Simulation summary

With rev-vdW-DF2, we obtain for the reaction CHCCHCC* → CHCC* + CHC* on Al-terminated NiAl(100) (remark: this method missed its lab check; the barrier may be too low, as DFT didn't follow the whole path) an activation barrier from the adsorbed reactant of 1.41 eV.
With optB88-vdW//rev-vdW-DF2, we obtain for C2H4* dissociation to CH2CH* + H* at the (100) surface of iridium (remark: the same calculation in rev-vdW-DF2 missed its lab check) an activation barrier from the adsorbed reactant of 0.45 eV and an energy of the transition state relative to the gas-phase reactant of -1.17 eV.
With rev-vdW-DF2, we obtain for the decomposition of SiH2F* into SiH2* and F* over Ni/Si-terminated NiSi(010) (lattice constants ordered b < a < c) (remark: this method missed its lab check; a bond is so stretched that an adsorbate may be little more than its pieces) an activation barrier from the adsorbed reactant of 0.29 eV.
Calculations on HCOO* dissociation to HCO* + O* at the (100) surface of rhodium with RPBE//rev-vdW-DF2 yield an activation barrier from the adsorbed reactant of 1.16 eV.
Calculations on the reaction C2* → 2 C* on Al/Co-terminated CoAl(110) precovered with 6.6 AlCl per nm² (periodic surface cell of 0.91 square nanometres) with optB88-vdW//rev-vdW-DF2 (remark: the same calculation in rev-vdW-DF2 missed its lab check on clean surfaces' barriers) yield an activation barrier from the adsorbed reactant of 2.32 eV, a reverse activation barrier from the separately adsorbed products of 2.32 eV and an energy of the transition state less that on the clean surface, both relative to the gas of 1.24 eV.
Calculations on the step cyclo[CH(SiI3)CHCHCHCH]* → (C5H5)* + SiI3* on Mo/Si-terminated tetragonal MoSi2(110) with rev-vdW-DF2 (remark: this method missed its lab check; the path may rise further; only an estimate, as no saddle converged) yield an activation barrier from the adsorbed reactant of 0.18 eV and an energy of the transition state relative to the gas-phase reactant of -2.82 eV.
With r²SCAN+rVV10//rev-vdW-DF2, we obtain for the reaction Pt(CH3)3(Cp)* → Pt(cyclo[CCHCHCHCH])(CH3)3* + H* on Si-terminated PtSi(011) (axes b < a < c) precovered with 2.5 H per nm² (periodic surface cell of 1.58 square nanometres) (remark: the same calculation in rev-vdW-DF2 missed its lab check on clean surfaces' barriers) an activation barrier from the adsorbed reactant of 0.59 eV and an energy of the transition state less that on the clean surface, both relative to the gas of -0.02 eV.
Calculations on the elementary step SiH3CH3* → SiH2CH3* + H* on the Si termination of Mo3Si(110) at 17.0 nm⁻² O precoverage (periodic surface cell of 1.35 square nanometres) with rev-vdW-DF2 (remark: this method missed its lab check on clean surfaces' barriers; the surface itself rearranges; the layer rearranges into a lower form than its reference; it may split as it lands; the layer has a lower arrangement that the search missed; counts from the reactant's rearranged layer; the top may be too high, as its layer is in a higher form than the reactant's; the search may have missed a lower arrangement of the layer; may include a further rebuilding of the surface) yield an activation barrier from the adsorbed reactant of 0.97 eV.
Calculations on Al(C2H5)F(a) → AlF(a) + C2H5(a) at the Al-terminated Ni2Al3(10-11) surface with rev-vdW-DF2 (remark: this method missed its lab check; the barrier may be too low, as DFT didn't follow the whole path) yield an activation barrier from the adsorbed reactant of 0.39 eV.
With r²SCAN+rVV10//rev-vdW-DF2, we obtain for the reaction NiCl* → Ni* + Cl* on Ni-terminated δ-Ni2Si(100) (axes b < a < c) precovered with 15.3 Si per nm² (periodic surface cell of 1.05 square nanometres) (remark: the same calculation in rev-vdW-DF2 missed its lab check on clean surfaces' barriers; a bond is so stretched that an adsorbate may be little more than its pieces; the barrier may be far too high, as the path may not begin at the reactant's lowest pose) an activation barrier from the adsorbed reactant of 0.69 eV.
Calculations on the reaction Ni(dmap)2* → Ni(CH3N(CH3)CH2C(CH3)O)(dmap)* + H* on Ni(111) (dmap: 1-dimethylamino-2-propoxide) with r²SCAN+rVV10//rev-vdW-DF2 (remark: the same calculation in rev-vdW-DF2 missed its lab check) yield an activation barrier from the adsorbed reactant of 1.04 eV and an energy of the transition state relative to the gas-phase reactant of -1.94 eV.
With r²SCAN+rVV10//rev-vdW-DF2, we obtain for the reaction HI* → H* + I* on Al-terminated θ-CuAl2(001) precovered with 6.8 I per nm² (periodic surface cell of 1.46 square nanometres) (remark: the same calculation in rev-vdW-DF2 missed its lab check on clean surfaces' barriers; the surface itself rearranges; the barrier may be too low, as DFT didn't follow the whole path) an activation barrier from the adsorbed reactant of 0.75 eV, a reverse activation barrier from the separately adsorbed products of 1.10 eV and an energy of the transition state relative to the gas-phase reactant of 0.47 eV.
Calculations on the reaction SiHCl3* → SiHCl2* + Cl* on Si-terminated C54-TiSi2(111) precovered with 3.7 N(CH3)2 per nm² (1.36 nm² cell) with optB88-vdW//rev-vdW-DF2 (remark: the same calculation in rev-vdW-DF2 missed its lab check on clean surfaces' barriers; the barrier may be too high, as the path starts above the reactants' lowest state; the surface itself rearranges; only an estimate, as no saddle converged) yield an activation barrier from the adsorbed reactant of 1.15 eV and an energy of the transition state relative to the gas-phase reactant of 0.62 eV.
With rev-vdW-DF2, we obtain for the splitting of adsorbed BHN(C(CH3)(NCH3))(CH3) into surface-bound BH and N,N'-dimethylacetamidinate fragments on the (0001) face of cobalt (Me-amd: N,N'-dimethylacetamidinate) (remark: this method missed its lab check) an activation barrier from the adsorbed reactant of 0.90 eV.
Calculations on the elementary step SiH3Cl* → SiH2Cl* + H* on the Si termination of CoSi2(111) at 9.9 nm⁻² Cl precoverage (periodic surface cell of 1.12 square nanometres) with RPBE//rev-vdW-DF2 (remark: the surface itself rearranges; the layer has a lower arrangement that the search missed; the layer rearranges into a higher form than its reference, and a lower one may exist; may include a further rebuilding of the surface; DFT didn't follow the whole path; the reactant is unbound in this method, so this means little) yield an activation barrier from the adsorbed reactant of 2.18 eV.
Calculations on the reaction HCHO* → HCO* + H* on Ru(0001) precovered with 5.9 CH3 per nm² (1.02 nm² cell) with r²SCAN+rVV10//rev-vdW-DF2 (remark: the same calculation in rev-vdW-DF2 missed its lab check on clean surfaces' barriers) yield an activation barrier from the adsorbed reactant of 0.14 eV and an energy of the transition state less that on the clean surface, both relative to the gas of 0.36 eV.